Computed values

transition-state theory on r2SCAN+rVV10 (no better than guessing on published processes) predicts that the initial uptake of (benzene)(1,3-cyclohexadiene)ruthenium with no inhibitor on uncovered Ru(0001) vs. AlN(0001) with fractional coverages of 0.75 for NH2 and 0.25 for NH3 on the outermost Al sites (precursor partial pressure 10 Pa) (remark: this method missed its lab check on sticking probabilities; first steps on ideal surfaces, not a film's selectivity; the limits are for a further step that takes 1 s or no time; this approach missed its lab check on selectivity; uptake on AlN may be too low; uptake on Ru(0001) may be too high) has a lower limit of log10 of the uptake rate on Ru(0001) over that on AlN (150 °C) of 26.3 and a upper limit of log10 of the uptake rate on Ru(0001) over that on AlN (150 °C) of 27.7.